Formula  System  Method  Remark  Result
otherwise H-covered Ge(001)-2×1  reaction GeH4(g) → GeH3* + H* (dissociative adsorption) at the two atoms of one dimer (bare Ge and bare Ge), 2.56 nm² cell  transition-state theory on HSE06-D3(BJ)//r2SCAN+rVV10 with a ωB97M-V cluster correction  r2SCAN+rVV10 missed its lab check on barriers  log10 of the rate of crossing the barrier in s⁻¹ (from the gas at 1 Torr, per free site, 300 °C) -0.8; log10 of the rate of crossing the barrier in s⁻¹ (from the gas at 1 Torr, per free site, 400 °C) -0.2; log10 of the rate of crossing the barrier in s⁻¹ (from the gas at 1 Torr, per free site, 500 °C) 0.2; log10 of the rate constant of crossing the barrier in s⁻¹ (from the adsorbed state, 300 °C) 5.2; log10 of the rate constant of crossing the barrier in s⁻¹ (from the adsorbed state, 400 °C) 6.3; log10 of the rate constant of crossing the barrier in s⁻¹ (from the adsorbed state, 500 °C) 7.1
H-covered Si(001)-2×1 with unrebonded SB steps  reaction PH3(g) + H* → PH2* + H2(g) (exchange with a surface group; the two bonds swap partners) at a surface Si atom at a step's edge, 4.73 nm² cell  transition-state theory on ωB97M-V//r2SCAN+rVV10  not checked against measurements  log10 of the rate of crossing the barrier in s⁻¹ (from the gas at 1 Torr, per free site, 400 °C) -15.2; log10 of the rate of crossing the barrier in s⁻¹ (from the gas at 1 Torr, per free site, 600 °C) -11.0; log10 of the rate of crossing the barrier in s⁻¹ (from the gas at 1 Torr, per free site, 800 °C) -8.4; log10 of the rate of crossing the barrier in s⁻¹ (from the gas at 1 Torr, per free site, 1000 °C) -6.6; log10 of the rate constant of crossing the barrier in s⁻¹ (from the adsorbed state, 400 °C) -8.1; log10 of the rate constant of crossing the barrier in s⁻¹ (from the adsorbed state, 600 °C) -3.7
(0001)-oriented β-Si3N4 with a mixed surface termination of F (6.0 per nm²) and NH (6.0 per nm²)  ligand transfer F* + SiCl4 → Cl* + SiFCl3, which hands Cl to a top Si atom (originally bonded to 3 N and 1 F), surface area of 1.50 nm² per cell  transition-state theory on ωB97M-V//r2SCAN+rVV10  r2SCAN+rVV10 missed its lab check on barriers  log10 of the rate of crossing the barrier in s⁻¹ (from the gas at 1 Torr, per free site, 150 °C) -23.2; log10 of the rate of crossing the barrier in s⁻¹ (from the gas at 1 Torr, per free site, 250 °C) -18.6; log10 of the rate of crossing the barrier in s⁻¹ (from the gas at 1 Torr, per free site, 350 °C) -15.4; log10 of the rate constant of crossing the barrier in s⁻¹ (from the adsorbed state, 150 °C) -16.6; log10 of the rate constant of crossing the barrier in s⁻¹ (from the adsorbed state, 250 °C) -11.2; log10 of the rate constant of crossing the barrier in s⁻¹ (from the adsorbed state, 350 °C) -7.6
clean Ag(111) surface  etch step NF3(g) → F (on 3 Ag) + NF2 (near the surface, with no covalent bond to it) (NF3 breaking its N-F bond), surface area of 1.15 nm² per cell  transition-state theory on RPBE//r2SCAN+rVV10  not checked against measurements; a structure isn't fully relaxed; the path was followed in a higher electronic state  log10 of the rate of crossing the barrier in s⁻¹ (from the gas at 1 Torr, per free site, 25 °C) -3.2; log10 of the rate of crossing the barrier in s⁻¹ (from the gas at 1 Torr, per free site, 250 °C) -0.3; log10 of the rate of crossing the barrier in s⁻¹ (from the gas at 1 Torr, per free site, 600 °C) 1.5
2×1-reconstructed clean Si(001)  reaction PH3(g) → PH2* + H* (dissociative adsorption) at the two atoms of one dimer (bare Ge and bare Ge), A = 2.36 nm² per surface cell  transition-state theory on rev-vdW-DF2//r2SCAN+rVV10  r2SCAN+rVV10 missed its lab check on barriers  log10 of the rate of crossing the barrier in s⁻¹ (from the gas at 1 Torr, per free site, 400 °C) 2.3; log10 of the rate of crossing the barrier in s⁻¹ (from the gas at 1 Torr, per free site, 600 °C) 2.3; log10 of the rate of crossing the barrier in s⁻¹ (from the gas at 1 Torr, per free site, 800 °C) 2.4; log10 of the rate of crossing the barrier in s⁻¹ (from the gas at 1 Torr, per free site, 1000 °C) 2.5
(101)-oriented alpha-cristobalite SiO2 with a silanol number of 4.9 OH/nm2 (all single silanols)  reaction O-WF5* + H → O-WF4* + HF (ligand's removal by a hydrogen atom; following O-H* + WF6 → O-WF5* + HF; the grafted W is bonded to one O of the surface), in-plane supercell area of 1.63 nm²  transition-state theory on RPBE//r2SCAN+rVV10  not checked against measurements  log10 of the rate of crossing the barrier in s⁻¹ (from the gas at 1 Torr, per free site, 100 °C) -0.4; log10 of the rate of crossing the barrier in s⁻¹ (from the gas at 1 Torr, per free site, 200 °C) 0.8; log10 of the rate of crossing the barrier in s⁻¹ (from the gas at 1 Torr, per free site, 300 °C) 1.7; log10 of the rate of crossing the barrier in s⁻¹ (from the gas at 1 Torr, per free site, 400 °C) 2.3
otherwise bare GaAs(110)  reaction H2(g) + CH3* → H* + CH4(g) (exchange with a surface group; the molecule's H atom bonds to the surface group's C atom, and the rest of the molecule stays on the surface) at a surface Ga atom, next to an H-covered As atom, in-plane cell area 1.35 nm²  transition-state theory on rev-vdW-DF2//r2SCAN+rVV10  not checked against measurements  log10 of the rate of crossing the barrier in s⁻¹ (from the gas at 1 Torr, per free site, 400 °C) -6.4; log10 of the rate of crossing the barrier in s⁻¹ (from the gas at 1 Torr, per free site, 550 °C) -4.7; log10 of the rate of crossing the barrier in s⁻¹ (from the gas at 1 Torr, per free site, 700 °C) -3.4
hydroxylated α-Al2O3(0001) with 15.3 bridging OH/nm²  reaction O-AlMe2* + H2O → O-AlMe(OH)* + CH4 (co-reactant's ligand exchange; following O-H* + AlMe3 → O-AlMe2* + CH4; the grafted Al is bonded to one O and one OH of the surface), A = 1.37 nm² per surface cell  transition-state theory on HSE06-D3(BJ)//r2SCAN+rVV10  r2SCAN+rVV10 missed its lab check on barriers  log10 of the rate of crossing the barrier in s⁻¹ (from the gas at 1 Torr, per free site, 100 °C) 2.3; log10 of the rate of crossing the barrier in s⁻¹ (from the gas at 1 Torr, per free site, 200 °C) 2.1; log10 of the rate of crossing the barrier in s⁻¹ (from the gas at 1 Torr, per free site, 300 °C) 2.0; log10 of the rate of crossing the barrier in s⁻¹ (from the gas at 1 Torr, per free site, 400 °C) 2.0; log10 of the rate constant of crossing the barrier in s⁻¹ (from the adsorbed state, 100 °C) 4.4; log10 of the rate constant of crossing the barrier in s⁻¹ (from the adsorbed state, 200 °C) 5.9
hydroxylated monoclinic HfO2(-111) with 2.3×10¹⁴ cm⁻² terminal and 2.3×10¹⁴ cm⁻² bridging OH groups  reaction (O)2Hf(C5H5)(NMe2)* + H2O → (O)2Hf(C5H5)(OH)* + HNMe2 (co-reactant's ligand exchange; following O-H* + HfCp(NMe2)3 → O-Hf(C5H5)(NMe2)2* + HNMe2 and then O-H* + O-Hf(C5H5)(NMe2)2* → (O)2Hf(C5H5)(NMe2)* + HNMe2; the grafted Hf is bonded to three O of the surface), A = 1.31 nm² per surface cell  transition-state theory on HSE06-D3(BJ)//r2SCAN+rVV10  r2SCAN+rVV10 missed its lab check on barriers; the barrier may be largely the molecule's release from another site  log10 of the rate of crossing the barrier in s⁻¹ (from the gas at 1 Torr, per free site, 300 °C) 4.2; log10 of the rate of crossing the barrier in s⁻¹ (from the gas at 1 Torr, per free site, 400 °C) 3.9; log10 of the rate constant of crossing the barrier in s⁻¹ (from the adsorbed state, 100 °C) 0.9; log10 of the rate constant of crossing the barrier in s⁻¹ (from the adsorbed state, 200 °C) 3.5; log10 of the rate constant of crossing the barrier in s⁻¹ (from the adsorbed state, 300 °C) 5.2; log10 of the rate constant of crossing the barrier in s⁻¹ (from the adsorbed state, 400 °C) 6.4
H/GaN(0001) (adsorbed H outside the reacting site, 1 Si atom in the nearest like top-layer site not bonded to it)  reaction NH3(g) + CH3* → NH2* + CH4(g) (exchange with a surface group; the molecule's H atom bonds to the surface group's C atom, and the rest of the molecule stays on the surface) at a surface Ga atom, H on 3 of every 4 surface atoms, including a neighbouring Ga, 1.05 nm² slab cell  transition-state theory on HSE06-D3(BJ)//r2SCAN+rVV10  not checked against measurements  log10 of the rate of crossing the barrier in s⁻¹ (from the gas at 1 Torr, per free site, 700 °C) 4.1; log10 of the rate of crossing the barrier in s⁻¹ (from the gas at 1 Torr, per free site, 900 °C) 3.8; log10 of the rate of crossing the barrier in s⁻¹ (from the gas at 1 Torr, per free site, 1100 °C) 3.6; log10 of the rate constant of crossing the barrier in s⁻¹ (from the adsorbed state, 700 °C) 5.4; log10 of the rate constant of crossing the barrier in s⁻¹ (from the adsorbed state, 900 °C) 6.7; log10 of the rate constant of crossing the barrier in s⁻¹ (from the adsorbed state, 1100 °C) 7.6
a-InGaZnO4 surface, no adsorbates  etch step *Zn + *OH + HF(g) → *Zn-F + H2O(g) (HF turning OH into H2O, with its F going to Zn; once the site has reacted with 1 HF), surface area of 1.16 nm² per cell  transition-state theory on ωB97M-V//r2SCAN+rVV10  not checked against measurements; a barrierless path may exist; one patch of a glass that a learned potential made; the products lie above the transition state; the saddle may be that of another motion  log10 of the rate of crossing the barrier in s⁻¹ (from the gas at 1 Torr, per free site, 25 °C) 1.0; log10 of the rate of crossing the barrier in s⁻¹ (from the gas at 1 Torr, per free site, 250 °C) 1.6; log10 of the rate of crossing the barrier in s⁻¹ (from the gas at 1 Torr, per free site, 600 °C) 1.9; log10 of the rate constant of crossing the barrier in s⁻¹ (from an intermediate, 25 °C) 7.7; log10 of the rate constant of crossing the barrier in s⁻¹ (from an intermediate, 250 °C) 9.7
AlN(10-10) surface terminated by one NH2 per top-layer Al and one H per top-layer N  reaction N-AlCl2* + N2H4 → N-AlCl(NHNH2)* + HCl (co-reactant's ligand exchange; following N-H* + AlCl3 → N-AlCl2* + HCl; the grafted Al is bonded to one N and two NH2 of the surface), A = 0.93 nm² per surface cell  transition-state theory on HSE06-D3(BJ)//r2SCAN+rVV10  r2SCAN+rVV10 missed its lab check on barriers; a higher saddle may lie on the way; the products lie above the transition state  log10 of the rate of crossing the barrier in s⁻¹ (from the gas at 1 Torr, per free site, 100 °C) -4.3; log10 of the rate of crossing the barrier in s⁻¹ (from the gas at 1 Torr, per free site, 200 °C) -3.3; log10 of the rate of crossing the barrier in s⁻¹ (from the gas at 1 Torr, per free site, 300 °C) -2.6; log10 of the rate of crossing the barrier in s⁻¹ (from the gas at 1 Torr, per free site, 400 °C) -2.1; log10 of the rate constant of crossing the barrier in s⁻¹ (from the adsorbed state, 100 °C) -1.4; log10 of the rate constant of crossing the barrier in s⁻¹ (from the adsorbed state, 200 °C) 1.3
4H-SiC(0001) with a single hydrogen atom chemisorbed on each first-layer Si atom  etch step (*C)3SiH + NF2(g) → (*C)3Si• + NHF2(g) (NF2• taking H), simulation cell of 0.98 nm²  transition-state theory on rev-vdW-DF2//r2SCAN+rVV10  r2SCAN+rVV10 missed its lab check on barriers; on the hexagonally stacked one of this polytype's two terraces; semilocal DFT tends to lower or remove radicals' barriers; the products lie above the transition state  log10 of the rate of crossing the barrier in s⁻¹ (from the gas at 1 Torr, per free site, 25 °C) -5.4; log10 of the rate of crossing the barrier in s⁻¹ (from the gas at 1 Torr, per free site, 250 °C) -2.0; log10 of the rate of crossing the barrier in s⁻¹ (from the gas at 1 Torr, per free site, 600 °C) 0.1; log10 of the rate constant of crossing the barrier in s⁻¹ (from the adsorbed state, 25 °C) 3.1
otherwise hydrogen-covered silicon (001)-(2×1) surface  reaction SiH2Cl2(g) → SiH2Cl* + Cl* (dissociative adsorption; SiH2Cl goes to the As atom and Cl to the Si atom) at the two atoms of one dimer (bare Si and bare As), A = 2.36 nm² per surface cell  transition-state theory on HSE06-D3(BJ)//r2SCAN+rVV10  r2SCAN+rVV10 missed its lab check on barriers; a barrierless path may exist; a lower path may exist  log10 of the rate of crossing the barrier in s⁻¹ (from the gas at 1 Torr, per free site, 400 °C) -0.3; log10 of the rate of crossing the barrier in s⁻¹ (from the gas at 1 Torr, per free site, 600 °C) 0.1; log10 of the rate of crossing the barrier in s⁻¹ (from the gas at 1 Torr, per free site, 800 °C) 0.4; log10 of the rate of crossing the barrier in s⁻¹ (from the gas at 1 Torr, per free site, 1000 °C) 0.7; log10 of the rate constant of crossing the barrier in s⁻¹ (from the adsorbed state, 400 °C) 7.5; log10 of the rate constant of crossing the barrier in s⁻¹ (from the adsorbed state, 600 °C) 8.5
H-precovered In0.25Ga0.75N(0001), reaction site excepted  reaction NH3(g) + CH3* → NH2* + CH4(g) (exchange with a surface group; the molecule's H atom bonds to the surface group's C atom, and the rest of the molecule stays on the surface) at a surface Ga atom, H on 3 of every 4 surface atoms, including a neighbouring Ga, 1.11 nm² slab cell  transition-state theory on RPBE//r2SCAN+rVV10  not checked against measurements; one random arrangement of the alloy  log10 of the rate of crossing the barrier in s⁻¹ (from the gas at 1 Torr, per free site, 700 °C) -0.4; log10 of the rate of crossing the barrier in s⁻¹ (from the gas at 1 Torr, per free site, 900 °C) 0.1; log10 of the rate of crossing the barrier in s⁻¹ (from the gas at 1 Torr, per free site, 1100 °C) 0.4; log10 of the rate constant of crossing the barrier in s⁻¹ (from the adsorbed state, 700 °C) 5.8; log10 of the rate constant of crossing the barrier in s⁻¹ (from the adsorbed state, 900 °C) 7.0; log10 of the rate constant of crossing the barrier in s⁻¹ (from the adsorbed state, 1100 °C) 7.8
clean (10-10)-oriented InN surface  reaction SiH4(g) → SiH3* + H* (dissociative adsorption; SiH3 goes to the N atom and H to the In atom) at two bonded surface atoms (bare In and bare N), A = 1.61 nm² per surface cell  transition-state theory on rev-vdW-DF2//r2SCAN+rVV10  r2SCAN+rVV10 missed its lab check on barriers  log10 of the rate of crossing the barrier in s⁻¹ (from the gas at 1 Torr, per free site, 400 °C) 3.6; log10 of the rate of crossing the barrier in s⁻¹ (from the gas at 1 Torr, per free site, 550 °C) 3.5; log10 of the rate of crossing the barrier in s⁻¹ (from the gas at 1 Torr, per free site, 700 °C) 3.5; log10 of the rate constant of crossing the barrier in s⁻¹ (from the adsorbed state, 400 °C) 10.5; log10 of the rate constant of crossing the barrier in s⁻¹ (from the adsorbed state, 550 °C) 10.8; log10 of the rate constant of crossing the barrier in s⁻¹ (from the adsorbed state, 700 °C) 11.0
H-covered diamond(001)-2×1  reaction H(g) + H* → H2(g) (abstraction by a radical) at a surface C atom, 1.01 nm² cell  transition-state theory on RPBE//r2SCAN+rVV10  r2SCAN+rVV10 missed its lab check on barriers  log10 of the rate of crossing the barrier in s⁻¹ (from the gas at 1 Torr, per free site, 700 °C) 4.8; log10 of the rate of crossing the barrier in s⁻¹ (from the gas at 1 Torr, per free site, 900 °C) 4.9; log10 of the rate of crossing the barrier in s⁻¹ (from the gas at 1 Torr, per free site, 1100 °C) 5.0
amorphous HfF4  ligand transfer F* + HCl → Cl* + HF, which hands Cl to a top Hf atom (originally bonded to 6 F), 1.39 nm² cell  transition-state theory on ωB97M-V//r2SCAN+rVV10  r2SCAN+rVV10 missed its lab check on barriers; one site of one small amorphous model; the products lie above the transition state  log10 of the rate of crossing the barrier in s⁻¹ (from the gas at 1 Torr, per free site, 150 °C) 3.3; log10 of the rate of crossing the barrier in s⁻¹ (from the gas at 1 Torr, per free site, 250 °C) 3.1; log10 of the rate of crossing the barrier in s⁻¹ (from the gas at 1 Torr, per free site, 350 °C) 3.0; log10 of the rate constant of crossing the barrier in s⁻¹ (from the adsorbed state, 150 °C) 8.4; log10 of the rate constant of crossing the barrier in s⁻¹ (from the adsorbed state, 250 °C) 9.2; log10 of the rate constant of crossing the barrier in s⁻¹ (from the adsorbed state, 350 °C) 9.8
GaF3(01-12) at its fivefold site  ligand transfer F* + SiCl4 → Cl* + SiFCl3, which hands Cl to a top Ga atom (originally bonded to 5 F), 2.01 nm² cell  transition-state theory on ωB97M-V//r2SCAN+rVV10  r2SCAN+rVV10 missed its lab check on barriers  log10 of the rate of crossing the barrier in s⁻¹ (from the gas at 1 Torr, per free site, 150 °C) 3.7; log10 of the rate of crossing the barrier in s⁻¹ (from the gas at 1 Torr, per free site, 250 °C) 3.0; log10 of the rate of crossing the barrier in s⁻¹ (from the gas at 1 Torr, per free site, 350 °C) 2.6; log10 of the rate constant of crossing the barrier in s⁻¹ (from the adsorbed state, 150 °C) 7.7; log10 of the rate constant of crossing the barrier in s⁻¹ (from the adsorbed state, 250 °C) 8.5; log10 of the rate constant of crossing the barrier in s⁻¹ (from the adsorbed state, 350 °C) 9.0